Computed values

- rubidium ruthenium fluoride RbRuF<sub>6</sub> (No. 166), (11-20) slab, film 11.7 angstroms in thickness: SOGGA ionization energy 7.38 eV
- Ti<sub>5</sub>MoBi<sub>2</sub> intermetallic (No. 139): r2SCAN unit-cell parameter a 4.945 Å, cell parameter along the c axis 12.00 Å
- RaB<sub>2</sub>PbO<sub>6</sub> (No. 148), Si<sub>B</sub> center, 1 out of 8: r2SCAN+rVV10 theoretical maximum gap around the Fermi energy 2.186 eV, theoretical occupied-unoccupied gap 0.407 eV
- silver tin telluride Ag<sub>2</sub>SnTe<sub>3</sub> (No. 36), (110) slab, film 13.5 angstroms in thickness: HSE06 electron affinity χ 4.23 eV